Computed values

We ran LDA on Ge3Si3N8 in Imm2 (+3% biaxial strain in the (001) plane, other dimensions held) and found that its direction-averaged hole mass m_h (harmonic mean) is 0.758 mₑ, its strain energy per atom is 30.47 meV/atom and its ⟨σ_∥⟩ (tension positive) is 16.98 GPa.
When silicon(IV) oxide in P6_222 (+1% uniaxial strain along [0001]) is calculated with r²SCAN (remark: doubtful), the direction-averaged hole mass m_h (harmonic mean) is 2.879 mₑ.
We ran r²SCAN on Cu4ICl3 in P-43m (-3% biaxial strain in the (111) plane, other dimensions held) and found that its direction-averaged hole mass m_h (harmonic mean) is 0.812 mₑ, its strain energy per atom is 15.70 meV/atom and its ⟨σ_∥⟩ (tension positive) is -3.711 GPa.
When Li2BiNbO6 in R3 (+1.5% uniaxial strain along [0001], other dimensions held) is calculated with GLLB-SC (remark: doubtful), the direction-averaged hole mass m_h (harmonic mean) is 2.937 mₑ.
When GaSc2H9 in P-3m1 is calculated with revPBE, the direction-averaged hole mass m_h (harmonic mean) is 0.707 mₑ.
When wurtzite boron monoarsenide in P6_3mc is calculated with GFN1-xTB (tight binding), the direction-averaged hole mass m_h (harmonic mean) is 0.263 mₑ.
We ran r²SCAN on Y2SiGeO7 in Cm (-2% uniaxial strain along [010]) (remark: doubtful) and found that its direction-averaged hole mass m_h (harmonic mean) is 2.593 mₑ.
We ran SCAN on Sn3SiO8 in Immm and found that its direction-averaged hole mass m_h (harmonic mean) is 1.422 mₑ.
When In4AlP5 in R3m is calculated with GGA-PBEsol, the direction-averaged hole mass m_h (harmonic mean) is 0.173 mₑ.
We ran GGA-PBE on zirconium orthogermanate in P-4m2 (remark: doubtful) and found that its direction-averaged hole mass m_h (harmonic mean) is 1.609 mₑ.
We ran r²SCAN on GeSc2Se2Te2 in I-4m2 (-3.6% biaxial strain in the (001) plane, other dimensions held) (remark: doubtful: the gap is so narrow that the bands may be inverted) and found that its direction-averaged hole mass m_h (harmonic mean) is 0.152 mₑ.
We ran LDA on Sc2InAlN4 in P2/m (remark: doubtful) and found that its direction-averaged hole mass m_h (harmonic mean) is 0.444 mₑ.